## ZnCdAs2O7 [P1]
PBEsol results
atomic volume: 12.7 Å3/atom

## Ca2TiPb3O10 [P-1]
r2SCAN results
atomic volume: 13.8 Å3/atom

## LuFe4B [P6/mmm]
BEEF-vdW results
density of states N(E) averaged over approximately EF ± 0.4 eV: 0.772 states/eV per atom
spin polarisation near the Fermi level: -27.07 %
maximum atom-resolved spin moment: 2.322 μB

## In5Ga2P5As2 [Cm], neutral gallium-on-indium antisite defect (site 3 of 5), relative to the pure elements, supercell of 42 atoms
r2SCAN results
E_f: -0.16 eV